First-principles data

1. Cu2GaAlS4 [I-42m], at 300 K: r2SCAN meta-GGA phonon thermal conductivity 9.0 W/(m K), lattice thermal conductivity without isotope scattering 9.0 W/(m K), lattice thermal conductivity at a grain size of 100 nm 3.6 W/(m K), phonon thermal diffusivity D_ph 4.5 mm²/s, C_V per unit volume 1.98 MJ/(m³ K), heat-capacity-weighted anharmonic linewidth (% of frequency) 2.6
2. CuGaSiSe4 [I-4], absolute temperature 300 K: r2SCAN meta-GGA κ_L along a 6.3 W/(m K), lattice contribution to the b-axis thermal conductivity 6.3 W/(m K), lattice thermal conductivity along [001] 8.9 W/(m K)
3. ZnInAlSe4 [I-4], absolute temperature 300 K: r2SCAN+rVV10 κ_L along a 6.1 W/(m K), lattice contribution to the b-axis thermal conductivity 6.1 W/(m K), lattice thermal conductivity along [001] 7.4 W/(m K)
4. Ba3LaInSe6 [R-3c], absolute temperature 300 K: r2SCAN+rVV10 κ_L along a 1.1 W/(m K), lattice contribution to the b-axis thermal conductivity 1.1 W/(m K), lattice thermal conductivity along [001] 1.6 W/(m K)
5. La2O(CN2)2 [C2/c], absolute temperature 300 K: r2SCAN meta-GGA κ_L along a 3.4 W/(m K), lattice contribution to the b-axis thermal conductivity 3.4 W/(m K), lattice thermal conductivity along [001] 3.7 W/(m K)
6. AuF2 [Immm], at 300 K: r2SCAN+rVV10 phonon thermal conductivity 8.0 W/(m K), lattice thermal conductivity without isotope scattering 8.0 W/(m K), lattice thermal conductivity at a grain size of 100 nm 6.2 W/(m K), phonon thermal diffusivity D_ph 3.3 mm²/s, C_V per unit volume 2.41 MJ/(m³ K), heat-capacity-weighted anharmonic linewidth (% of frequency) 4.4
7. rutile stannic oxide, absolute temperature 600 K: r2SCAN meta-GGA phonon thermal conductivity 20 W/(m K), lattice thermal conductivity without isotope scattering 21 W/(m K), lattice thermal conductivity at a grain size of 100 nm 13 W/(m K), phonon thermal diffusivity D_ph 6.4 mm²/s, C_V per unit volume 3.14 MJ/(m³ K), heat-capacity-weighted anharmonic linewidth (% of frequency) 1.7
8. Rb2SiAs2 [Ibam], absolute temperature 600 K: r2SCAN+rVV10 phonon thermal conductivity 0.75 W/(m K), lattice thermal conductivity without isotope scattering 0.76 W/(m K), lattice thermal conductivity at a grain size of 100 nm 0.66 W/(m K), phonon thermal diffusivity D_ph 0.58 mm²/s, C_V per unit volume 1.29 MJ/(m³ K), heat-capacity-weighted anharmonic linewidth (% of frequency) 5.9